HSE06 on r2SCAN geometries predicts that a Ga atom (bonded to 4 O; 4.00 Å from the defect) at an O vacancy (charge +2; the missing O was bonded to 3 In and 1 Zn; nearest metals Zn at 1.7 Å, In at 2.2 Å, In at 2.3 Å, Ga at 3.1 Å and Ga at 3.3 Å) in amorphous InGaZnO4 (remark: such values missed their lab check; a learned potential made the glass; includes a lasting rearrangement of the glass) has a ⁷¹Ga NMR quadrupolar coupling parameter C_Q of 23.4 MHz.